Simulation summary

Calculations on a Ga atom (bonded to 4 O; 3.22 Å from the defect) at interstitial H (charge -1; as a hydroxyl; nearest metals Zn at 2.3 Å, Ga at 2.3 Å, Ga at 2.5 Å, Ga at 3.2 Å and Zn at 3.3 Å) in amorphous Ga-Zn-O with Ga:Zn = 1:1 with DFT-r2SCAN (remark: such values missed their lab check; a learned potential made the glass; it may ionize in a larger cell; metals trap two of the electrons, and in HSE06 such forms are almost never as stable as charge +1; includes a lasting rearrangement of the glass) yield a ⁷¹Ga quadrupole coupling constant (C_Q) of 9.8 MHz and an EFG asymmetry parameter η of 0.29.
With DFT-r2SCAN, we obtain for the arsenic-silicon pair (AsGe–SiGe) in Ge (experimental lattice constants, q = +1) (remark: such values missed their lab check; one k-point can split like atoms by about 0.3 eV) a ΔE_B(Ge 2p) relative to the perfect crystal (initial state, mean of 3 atoms 3.0 Å from the defect centre) of 0.20 eV, a ΔE_B(Ge 2p) relative to the perfect crystal (initial state, mean of 3 atoms 3.1 Å from the defect centre) of 0.61 eV, a ΔE_B(Ge 2p) relative to the perfect crystal (initial state, mean of 7 atoms 4.2 Å from the defect centre) of 0.20 eV, a ΔE_B(Ge 2p) relative to the perfect crystal (initial state, mean of 3 atoms 5.0 Å from the defect centre) of 0.18 eV and a ΔE_B(Ge 2p) relative to the perfect crystal (initial state, mean of 3 atoms 5.1 Å from the defect centre) of 0.25 eV.
With r2SCAN+rVV10, we obtain for polar orthorhombic (Pca21) Hf0.5Zr0.5O2 with Ba on 6.25% of the cation sites and compensating vacancies on 3.12% of the O sites (stress-free, one quasi-random Hf15Zr15Ba2O62 cell, uniform polarization reversal with oxygen crossing the cation planes, through Pbcm) (remark: this method missed its lab check; real films switch at far lower fields) a forward-switching intrinsic E_c, from the steepest gradient of the energy–polarization path of 16.1 MV/cm and a backward-switching intrinsic E_c, from the steepest gradient of the energy–polarization path of 16.6 MV/cm.
With r2SCAN+rVV10, we obtain for a surface Zn atom (bonded to 3 O, and to O of the adsorbate; 1.6 Å below the adsorbate-free surface's top heavy atom) beside intact adsorbed Si(OEt)4 on bare amorphous InGaZnO4 (coverage 0.86 per nm²) (remark: one small patch, and a learned potential made the glass; at best metastable, as a reacted form is lower) a shortest Zn–O bond of 1.91 angstrom, a largest bonded Zn–O distance of 2.04 angstrom and a Zn–O(ads) bond length of 2.04 angstrom.